Simulation summary

When an Er atom occupying an Al lattice site in AlN is calculated with r2SCAN with HSE06 band edges + a polaron self-interaction correction (remark: such peaks were too low in GaN), the photoluminescence peak energy for radiative recombination of a conduction-band electron with the defect in charge state +1 is 4.53 eV.

When the decomposition of adsorbed SiI3OC(CH3)(CHC(CH3)(O)) to adsorbed SiI2OC(CH3)(CHC(CH3)(O)) and adsorbed I on the Ru/Si-terminated (110) face of RuSi in the CsCl structure is calculated with r2SCAN+rVV10//rev-vdW-DF2 (remark: not checked against measurements; a lower, chelated state may have been missed), the reaction energy relative to isolated adsorbed species, without coadsorbate interactions is -2.01 eV.

When a vacant Zn site in OZn (charge 0, spin 1, about Cs symmetry, nucleus: Zn with 4 O at 1.94 to 2.00 Å, 2.0 Å from the atom with the most spin, mean of 2 alike, the lower in isotropic coupling's size of 2 such) is calculated with DD-PBE0 on HSE06 geometries (remark: the isotropic part lacks core polarization), the isotropic part of the zinc-67 hyperfine coupling is -8.91 MHz and the ⁶⁷Zn anisotropic hyperfine constant b (A∥ = a + 2b) is -0.84 MHz.

When a Br atom occupying an O lattice site in bixbyite In2O3 [Ia-3, #206] (most favourable atomic arrangement for each defect charge) is calculated with HSE06 (remark: not checked against measurements), the lowest eigenvalue of the elastic dipole tensor in charge state +3, with the Fermi level at the VBM (positive for lattice expansion) is 18.2 eV, the intermediate principal value of the elastic dipole tensor (positive = expansive) for charge state +3, Fermi level at the VBM is 22.2 eV and the maximum eigenvalue of the elastic dipole tensor Pij for q = +3 and EF = E_VBM (positive = expansive) is 26.3 eV.

When Gd-doped tetragonal (P42/nmc) Hf0.5Zr0.5O2 with Gd on 6.25% of cation sites and compensating vacancies on 1.56% of O sites (epitaxially strained to the (001) plane of the polar phase at +3% biaxial strain, in its own lowest-energy orientation, single Hf15Zr15Gd2O63 SQS) is calculated with PBEsol (remark: not checked against measurements; the tetragonal cell is distorted, and is tetragonal only on average), the smallest of the three pseudocubic lattice parameters is 5.028 angstrom, the second-longest pseudocubic lattice parameter is 5.204 angstrom and the longest edge of the pseudocubic cell is 5.417 angstrom.

When the reaction [C2H3O2]* + AlMe3 → Me* + [C2H3O2]AlMe2* (AlMe3 = trimethylaluminium) at a full inhibitor layer of acetic acid (bound by AcOH → C2H3O2* + ½ H2; 6.7 per nm²) on bare Cu(111) (1.48 nm² cell) is calculated with optB88-vdW//r2SCAN+rVV10 (remark: not checked against measurements; the top may be a constrained point on the way into the layer), the ETS − E(separated reactants) is -0.04 eV.

When an O atom (of a hydroxyl; neighbours Zn at 2.03 Å (which has 4 O), Zn at 2.05 Å (5 O), In at 2.26 Å (5 O); H at 0.979 Å; 0.98 Å from the defect) at interstitial H (charge +1; as a hydroxyl; nearest metals Zn at 2.3 Å, Zn at 2.4 Å, Zn at 2.4 Å, In at 2.5 Å and Ga at 3.0 Å) in a-InGaZnO (In:Ga:Zn = 4:2:3) is calculated with r2SCAN with half a core hole (remark: such values missed their lab check; a learned potential made the glass), the change in oxygen K-edge X-ray absorption onset energy from that of the same atom without the defect is 2.49 eV and the shift of the intensity-weighted mean energy of the O K-edge absorption vs. the same atom with the defect absent is 1.23 eV.

We ran r2SCAN-D4/SMD//B3LYP-D4 with 12 explicit outer waters on the conversion of [MoOF2(OH)(H2O)2] to [MoOF3(H2O)2] in water with uptake of HF and release of H2O (remark: not checked against measurements, and ωB97M-V/SMD's mean absolute error on binding constants is 1.8 log units) and found that its decimal logarithm of the equilibrium constant K at 25 °C is 2.6.

We ran rev-vdW-DF2 on surface dissociation of adsorbed P2 to 2 adsorbed P atoms on the aluminum-terminated (100) facet of RuAl (remark: not checked against measurements) and found that its reaction energy relative to isolated adsorbed species, without coadsorbate interactions is -1.13 eV.

We ran RPBE on a Si atom occupying a Zr lattice site in tetragonal Al3Zr [I4/mmm, #139] (D0_23 structure) (remark: not checked against measurements) and found that its relative formation energy of Si (most stable site = 0) under extreme Al-rich conditions, at which a native defect forms at no energy cost is 0.13 eV, its relative formation energy of Si (most stable site = 0) under extreme Zr-rich conditions, at which a native defect forms at no energy cost is 3.39 eV and its formation energy above that of the most favorable Si site, for chemical potentials at the middle of their allowed range is 1.76 eV.

We ran r2SCAN on an In atom (bonded to 6 O; to 5 O without the defect; 3.64 Å from the defect) at an O vacancy (charge 0; the missing O was bonded to 3 In; nearest metals In at 1.3 Å, In at 1.9 Å, In at 2.5 Å, In at 3.6 Å and In at 3.6 Å) in amorphous In-Ga-Zn oxide (In:Ga:Zn = 10:1:1) (remark: such values missed their lab check, which had only other elements; a learned potential made the glass; includes a lasting rearrangement of the glass) and found that its ¹¹⁵In quadrupolar coupling constant C_Q is -271 MHz and its EFG tensor asymmetry is 0.69.

We ran HSE06-D3(BJ)//r2SCAN+rVV10 on the etch step (*Si)2(*SiF)Si• + CH2F2(g) → (*Si)2(*SiF)SiF + CH2F(g) (the dangling bond taking F from CH2F2) on Si(100)-(2×1):F with one F per dimer atom (supercell cross-section 1.18 nm²) (remark: not checked against measurements) and found that its adsorption energy ΔE_ads of the unreacted species (more negative = more strongly bound) is -0.36 eV, its relative energy of the separated products (separated reactants = 0) is -0.37 eV, its ΔE (separated reactants → adsorbed products) is -0.68 eV and its desorption energy E_des of the volatile product is 0.30 eV.